Simulation summary

crystal, space group, system, theory, result, expt.
HgSb2, No. 166, -, HSE06+D3, magnetization M 0.00 μ_B/atom, -
NaCdBSe3, No. 2, -, r2SCANh, cell volume per atom 24.8 Å3/atom, -
Ruddlesden-Popper Sr3Hf2O7, No. 36, -, r2SCAN with spin-orbit coupling, VB-edge spin splitting Δ_v from r2SCAN 31 meV; r2SCAN-calculated Rashba SOC parameter α of the VB edge 0.31 eV Å; r²SCAN VB-edge uniaxial spin fraction 100 %; overall weight of one spin axis in the VB-edge spin texture with the r2SCAN meta-GGA 98 %; CBM spin splitting (r2SCAN) 51 meV, -
Ag3SiTe3, No. 148, -, r2SCAN+rVV10, theoretical E_g (direct) 1.06 eV, -
tin sesquiselenide, No. 62, "temperature: 600, bands: hse06, carriers: electrons, doping: 19", r2SCAN's bands fitted to HSE06's (with spin-orbit coupling), HSE06+SOC band gap of the bands used 0.64 eV, -
Zr2CN, No. 166, spin-orbit: if heavy, r²SCAN, "phonon-limited resistivity at room temperature along the most conductive direction (r2SCAN, with any spin-orbit correction) 12.59 μΩ·cm; resistivity anisotropy ρ_max/ρ_min (r2SCAN, with any spin-orbit correction) 1.04; phonon-limited resistivity at 77 K from the Ziman formula (r2SCAN, including any spin-orbit correction) 0.80 μΩ·cm; temperature coefficient of the phonon-limited resistivity at room temperature 0.475 % per K; Drude relaxation time at room temperature (r2SCAN, with any spin-orbit correction) 8.9 fs; unscreened free-carrier plasma energy (r2SCAN meta-GGA, any SOC correction included) 6.55 eV", -
LiSr3CeMgCd4As7, No. 160, -, PBEsol, calculated density 5.56 g cm⁻³; E_compound − E_competing phases 23 meV per atom, -
Tl2SnI6, No. 225, -, r²SCAN, magnetization M 0.00 μ_B/atom, -
rhodium dioxide, No. 87, -, "r2SCAN+rVV10, from the Fermi surface", mean plasma energy ħω_p 1.06 eV, -
TiAl5, No. 10, (011) slab, r²SCAN, surface energy 1.37 J m⁻², -
TaW5O18(NO2), No. 35, -, r2SCAN+U, cell volume per atom 13.6 Å3/atom, -
BaFeN3, No. 63, -, r²SCAN, calculated density 5.15 g cm⁻³; E_compound − E_competing phases -72 meV per atom; atomisation energy per atom 4.75 eV per atom, -
ScHfAu2, No. 225, "gap: HSE06, wavelength: 248, period: 100, width: 30, height: 150", "r2SCAN, with independent particles", film n at 248 nm 2.49; extinction coefficient κ of the film at a wavelength of 248 nm 1.67, -
In4As3Te, No. 121, -, r2SCAN+rVV10, G-modulus 9 GPa; Young's modulus 26 GPa, -
BaCu2O4, No. 65, temperature: 300, Boltzmann equation in r2SCAN+U, "directionally averaged κ_L at room temperature (BTE, r2SCAN+U) 11.77 W/(m K); lowest directional κ_L at room temperature (r²SCAN+U) 4.29 W/(m K); lattice thermal conductivity anisotropy κ_max/κ_min at room temperature (r2SCAN+U) 5.9; mean fractional phonon linewidth ⟨Γ/ω⟩ at room temperature from r²SCAN+U 1.6 %; coherence fraction κ_C/κ_L at room temperature (r2SCAN+U, BTE) 2.35 %", -
Sr2CoO2I2, No. 139, temperature: 300, r2SCAN+U+rVV10, "Γ_4ph/Γ_total of heat-carrying phonons at room temperature (r2SCAN+U, BTE) 10.6 %; phonon mean free path at 50% cumulative lattice thermal conductivity at room temperature (BTE, r2SCAN+U) 20.3 nm", -
HfTi2Nb3, No. 65, -, PBEsol, ΔE_f 0.05 eV per atom, -
HfSnO4, Cmmm, -, HSE06, theoretical E_g (direct) 4.12 eV; theoretical band-gap energy (incl. SOC) 4.12 eV, -
MgTaV2O6, No. 1, "gap: HSE06, wavelength: 633, thickness: 200", "r2SCAN+U with independent particles and HSE06's gap, at long wavelengths", independent-particle refractive index in the long-wavelength limit 2.46; static birefringence Δn (IPA) 0.704, -
Ga8Sn3Te17, No. 75, "light: sun, lifetime: 1, gap: HSE06, bands: semilocal", "a photovoltaic cell's simulation (drift-diffusion, with HSE06's gap and AMSET on r2SCAN's bands)", power conversion efficiency (PCE) under sunlight 14.8 %; V_oc under sunlight 0.63 V; J_sc/P_in under sunlight 313 mA/W; fill factor (FF) under sunlight 74 %, -
NaBiTe2, No. 227, -, r²SCAN, magnetization M 0.00 μ_B/atom, -
Rb3BaBi4O12, P4/mmm, -, "r2SCAN+rVV10, from the Fermi surface", mean plasma energy ħω_p 2.86 eV, -
K8ZnTe2Se4, No. 82, -, r2SCAN with independent particles and HSE06's gap, high-frequency dielectric constant ε_∞ in the independent-particle approximation 5.65; photovoltaic efficiency limit for an absorber thickness of 500 nm 14.9 %, -
ordered Ga0.5Al0.5As, No. 160, temperature: 300, "Boltzmann equation in PET-MAD, on a structure that the potential relaxed and DFT didn't", "fractional contribution of the wave-like channel to κ_ph at room temperature from the BTE using a machine-learning potential (MLP) 0.18 %; four-phonon scattering fraction for heat-carrying phonons at room temperature (BTE, MLIP) 11.1 %; phonon mean free path at which the normalized cumulative κ_L reaches 0.5 (BTE with an MLFF, T = 300 K) 181.4 nm; κ_lat (a axis, 300 K, MLIP-BTE) 42.65 W/(m K); b-axis lattice thermal conductivity at room temperature (machine-learned interatomic potential, phonon BTE) 42.65 W/(m K); lattice thermal conductivity along [001] at room temperature obtained by solving the BTE with MLIP force constants 35.16 W/(m K)", "Ga0.5Al0.5As (alloy, F-43m): thermal conductivity = 11 W/(m K) (alloy)"
10H-silicon carbide, No. 156, -, r²SCAN, theoretical band-gap energy 2.37 eV, "SiC (4H, P63mc): band gap = 3.23 eV (approximate)"
CaSiP2, No. 122, -, LAK, cell volume per atom 22.3 Å3/atom, -
Mo2MnB2, No. 127, -, r²SCAN, K_0 276 GPa, -
Ac4AsS3, No. 65, -, r²SCAN, K_0 74 GPa, -
Bi2SbAsO8, No. 4, -, "MPB, on r2SCAN+rVV10 with the gap of HSE06", shortest wavelength with anomalous dispersion in a waveguide 597 nm, -
ScSbO4, No. 65, -, "r2SCAN, quasi-harmonic to first order", "linear thermal expansion coefficient along the a axis at room temperature (r2SCAN) 0.5 10⁻⁶/K; coefficient of thermal expansion α_b in the b direction at room temperature calculated with r2SCAN 6.2 10⁻⁶/K; α_c (300 K, r²SCAN) 5.7 10⁻⁶/K", -
Li2Nb4O11, No. 9, -, HSE06, high-frequency dielectric constant ε_∞ 4.56; wavenumber of the lowest optical phonon at the Γ point 61 cm-1; frequency of the highest optical mode at the Γ point (LO–TO splitting included) 948 cm-1, -
silver gallium telluride, No. 122, temperature: 300, r²SCAN, c-axis lattice thermal conductivity at room temperature from the Boltzmann transport equation with r2SCAN 1.72 W/(m K), "thermal conductivity = 1 W/(m K) (chalcopyrite, 300 K)"